Simulation summary

Within r2SCAN+D4, the (0001) surface of Ga2ZrI6 (R-3) is found to have an ionization potential (IP) of 5.50 eV.
FeZr3I3 (P21/m) was studied in r2SCAN+rVV10, where its ρ equals 6.16 g/cc, its E_hull (compound itself excluded from the hull) equals 53 meV/atom, its cohesive energy per atom equals 4.55 eV atom⁻¹ and its Fermi-level density of states equals 0.19 per eV per atom.
The (010) facet of Dy2SbSe (Pmmn) was studied in r2SCAN (remark: on (010), next to Dy), where its energy of dissociatively adsorbed NH3 with adjacent fragments, using the r²SCAN functional equals -0.17 eV.
Within r2SCAN, Nb4GaC3 (P63/mmc) is found to have a bulk modulus B_0 of 231 GPa.